Simulation summary

Task: estimate the DFT (PBEsol) result for Pr5Os2Ag (I4/mcm).
Answer: cell volume per atom 27 Å³/atom

As measured, Ni (Fm-3m) has a cohesive energy of 4.46 eV per atom. As measured, Ni (fcc, Fm-3m) has a density of 8880 kg/m³, or 8.88 g/cm³.
Task: estimate the DFT (r2SCAN) result for face-centered cubic nickel (ISPIN = 1).
Answer: crystallographic density D<sub>x</sub> 9.38 g/cm^3, crystal binding energy relative to isolated atoms 4.53 eV atom⁻¹ and total DOS at the Fermi energy 3.422 per eV per atom

Q: What does r²SCAN+U give for FeLi<sub>3</sub>O<sub>12</sub>V<sub>4</sub> (#5)?
A: The shear elastic modulus is 40 GPa and the modulus of elasticity in tension is 104 GPa.

Task: estimate the the Bethe-Salpeter equation for an X-ray absorption spectrum (on r²SCAN's bands) result for F<sub>4</sub>O<sub>2</sub>OsRb<sub>2</sub> (#139).
Answer: F K-edge XANES first-peak cross section (BSE) 1.64 Mb

Task: estimate the DFT (r2SCAN) result for Ag3ZnIn (P-1).
Answer: crystallographic density D<sub>x</sub> 9.45 g/cm^3, formation energy ΔE<sub>cp</sub> relative to the most competing phases 36 meV per atom, crystal binding energy relative to isolated atoms 2.51 eV atom⁻¹ and total DOS at the Fermi energy 0.23 per eV per atom

Task: estimate the r²SCANh, of the electrons alone, at long wavelengths result for Ga<sub>2</sub>SeSi (#122).
Answer: optical anisotropy Δn 0.059 and RI 3.204

Task: estimate the DFT (r2SCAN) result for GaSb<sub>3</sub>Ti<sub>2</sub> (#115).
Answer: calculated band gap 0.0 eV

Task: estimate the r²SCAN, harmonic result for Er2PtAu (Pmc21).
Answer: highest lattice vibrational frequency from the r2SCAN meta-GGA 136 cm⁻¹, min. cell-doubling phonon freq. (r2SCAN, imaginary as negative) 34 cm⁻¹, upper-to-lower edge frequency ratio of the lowest phonon band gap (r2SCAN, 1 if no gap) 1, one-dimensional root-mean-square displacement of platinum at 0 K from r2SCAN 0.03407 Å, ⟨F⟩_Pt (r²SCAN) 87 N/m and one-dimensional root-mean-square displacement of platinum at 298 K from r2SCAN 0.09 Å

Q: What does DFT (r2SCAN) give for Y2Pd2Al (Immm)?
A: The r2SCAN resistivity of a square wire of width 8 nm at room temperature is 23.6 micro-ohm cm.

Task: estimate the hybrid DFT (HSE06) result for ordered CuIn<sub>0.5</sub>Ga<sub>0.5</sub>O<sub>2</sub> (#164).
Answer: calculated lowest direct bandgap 3.01 eV and calculated band gap including spin-orbit coupling 1.85 eV

Q: What does DFT (PBEsol) give for the (103) CuSb<sub>2</sub>Y surface (#129)?
A: The vacuum work function is 4.2 eV.

Task: estimate the r²SCANh result for ordered Ga<sub>1.5</sub>Al<sub>0.5</sub>O<sub>3</sub> (#148).
Answer: total (electronic + ionic) dielectric constant 13